Computed values

Compound, Space group, Case, Theory, Result
Ni-Cu-Sn compound NiCu2Sn4, "C2/m, #12", uniaxially strained by +2% along [001], HSE06, D(E) averaged from about 0.2 eV below to about 0.2 eV above EF 0.285 states/eV per atom
Rh-Cu compound RhCu, "P4mm, #99", lattice parameters set to PtCu values, PBEsol, D(E) averaged from about 0.2 eV below to about 0.2 eV above EF 1.306 states/eV per atom; polarization-averaged intraband plasma energy 4.696 eV; basal-plane Drude plasma energy ħω_p 5.007 eV; c-axis Drude plasma frequency 4.004 eV; direction-averaged resistivity scaling figure of merit (ρ0λ) 7.900 10⁻¹⁶ Ω m²; basal-plane ρλ 6.718 10⁻¹⁶ Ω m²
V-Ta-Ru compound V3TaRu2, "P4/mmm, #123", -, HSE06, D(E) averaged from about 0.2 eV below to about 0.2 eV above EF 0.780 states/eV per atom
Ir2CoNi, I-4m2, -, PBEsol+SOC, D(E) averaged from about 0.2 eV below to about 0.2 eV above EF 1.293 states/eV per atom
InGeTe, R-3m, on the lattice of InSnTe, HSE06, D(E) averaged from about 0.2 eV below to about 0.2 eV above EF 0.049 states/eV per atom
In2Te (indium telluride), "Cmcm, #63", "(100) biaxial strain, ε = +2%", HSE06, D(E) averaged from about 0.2 eV below to about 0.2 eV above EF 0.273 states/eV per atom; elastic strain energy 3.378 meV/atom; half-trace of the in-plane stress tensor (compression negative) 0.868 GPa
VS2, R-3m, -0.8% biaxial strain in the (0001) plane, LDA (VWN), D(E) averaged from about 0.2 eV below to about 0.2 eV above EF 0.716 states/eV per atom; average band velocity magnitude at EF 3.150 10⁵ m/s; largest atomic spin magnetic moment 0.000 μ_B
La-Cu-Al compound LaCuAl3, "I4mm, #107", -, PBEsol, D(E) averaged from about 0.2 eV below to about 0.2 eV above EF 0.280 states/eV per atom; polarization-averaged intraband plasma energy 4.225 eV; basal-plane Drude plasma energy ħω_p 4.443 eV; c-axis Drude plasma frequency 3.752 eV; direction-averaged resistivity scaling figure of merit (ρ0λ) 20.21 10⁻¹⁶ Ω m²; basal-plane ρλ 18.78 10⁻¹⁶ Ω m²
Nb-Ni compound NbNi2, "Immm, #71", lattice parameters set to NbPt2 values, r2SCAN, D(E) averaged from about 0.2 eV below to about 0.2 eV above EF 0.927 states/eV per atom; average band velocity magnitude at EF 3.619 10⁵ m/s
Hf3MoC4 (hafnium molybdenum carbide), "Pmmm, #47", -, r²SCAN-L, D(E) averaged from about 0.2 eV below to about 0.2 eV above EF 0.372 states/eV per atom
TiVPd2Si4 (titanium vanadium palladium silicide), "P4/mmm, #123", -, N12, D(E) averaged from about 0.2 eV below to about 0.2 eV above EF 0.632 states/eV per atom
Tl4As3Bi, P-43m, -, WC, D(E) averaged from about 0.2 eV below to about 0.2 eV above EF 0.159 states/eV per atom